Computed values

compound  case  method  shortest B(adsorbate)-Cu(surface) bond length [Å]
BH3 adsorbed on the clean Cu(111) surface  1.14 intact molecules per nm²  vdW-DF2  2.29